Simulation summary

DFT (r2SCAN) predicts that Mn2FePb (P4/mmm) (remark: doubtful) has an E_f of 0.2 eV/atom.
rev-vdW-DF2 predicts that tetragonal AlV₂ (I4/mmm) has a lowest zone-center optical phonon frequency (negative if imaginary) of 267.0 cm^-1.